First-principles data

Co4Cr5O19 [P-1] by r2SCAN+U+rVV10 -> magnetization M 0.00 μB/atom